Calculated properties

crystal, case, theory, remark, reaction threshold energy from thermochemistry at 0 K [eV]
gas-phase ion-pair formation e⁻ + AlCl(NMe2) → AlCl⁻ + NMe2⁺ + e⁻, -, r2SCAN-D4//ωB97X-D3(BJ), "not checked against measurements; a ground state's spin is unsure; the ion is taken intact, though it has a lower isomer", 10.31
SnFI⁺ formation from gas-phase SnF2I (e⁻ + SnF2I → SnFI⁺ + F + 2e⁻), -, CCSD(T)//ωB97X-D3(BJ), not checked against measurements, 12.15
the gas-phase ion-pair formation e⁻ + SiBr(OMe)3 → SiBr(OMe)2⁻ + OCH3⁺ (rearranged) + e⁻, -, r2SCAN-D4//ωB97X-D3(BJ), not checked against measurements, 10.29
gas-phase ion-pair formation e⁻ + SiH2(NCMe) → SiH2⁻ + MeCN⁺ + e⁻, NCMe: acetonitrile, ωB97M-V//ωB97X-D3(BJ), not checked against measurements, 11.73
gas-phase negative ion formation via e⁻ + AsOI2 → AsOI + I⁻, -, PBE0-D3(BJ)//ωB97X-D3(BJ), not checked against measurements, -2.32
the gas-phase dissociative electron attachment e⁻ + Ge(NH2)2 → Ge(NH2)⁻ + NH2, -, B2GP-PLYP-D3(BJ)//ωB97X-D3(BJ), not checked against measurements, 3.43
reaction AgCl(CO)(g) + e⁻ → Ag(CO)⁺(g) + Cl⁻(g) + e⁻, -, PBE0-D3(BJ)//ωB97X-D3(BJ), not checked against measurements, 7.26
gas-phase ion-pair process e⁻ + SiF(NCO) → SiF⁺ + NCO⁻ + e⁻, -, PBE0-D3(BJ)//ωB97X-D3(BJ), not checked against measurements, 8.98
gas-phase dissociative ionization e⁻ + GaMe(NH2)2 → GaMe(NH2) + NH2⁺ + 2 e⁻, -, B2GP-PLYP-D3(BJ)//ωB97X-D3(BJ), not checked against measurements, 14.95
dissociative ionization of gaseous HfCl4(C2H4) into HfCl3(C2H4) + Cl⁺ + 2 e⁻ by electron impact, -, PBE0-D3(BJ)//ωB97X-D3(BJ), not checked against measurements, 16.97
the gas-phase dissociative electron attachment e⁻ + Si2HCl5 → SiHCl2SiCl2⁻ + Cl, parent molecule: pentachlorodisilane, ωB97M-V//ωB97X-D3(BJ), not checked against measurements, 1.56
the gas-phase dissociative electron attachment e⁻ + YCl2 → YCl⁻ + Cl, -, CCSD(T)//ωB97X-D3(BJ), not checked against measurements, 4.23
gas-phase negative ion formation via e⁻ + MoO2Cl → MoOCl⁻ + O, -, PBE0-D3(BJ)//ωB97X-D3(BJ), not checked against measurements; a ground state's spin is unsure, 4.73
gas-phase dissociative ionization e⁻ + BBr3(thf) → BBr3 + THF⁺ + 2 e⁻, thf: tetrahydrofuran, ωB97M-V//ωB97X-D3(BJ), not checked against measurements, 10.10
gas-phase dissociative ionization e⁻ + Ni(CO)2(PMe3) → Ni(CO)2 + PMe3⁺ + 2 e⁻, -, PBE0-D3(BJ)//ωB97X-D3(BJ), not checked against measurements, 9.18
gas-phase ion-pair formation e⁻ + Cl2 → Cl⁺ + Cl⁻ + e⁻, parent molecule: chlorine, ωB97M-V//ωB97X-D3(BJ), not checked against measurements, 11.90
gas-phase dissociative ionization e⁻ + SiF2(OMe) → SiF2 + OCH3⁺ (rearranged) + 2 e⁻, -, PBE0-D3(BJ)//ωB97X-D3(BJ), not checked against measurements, 10.20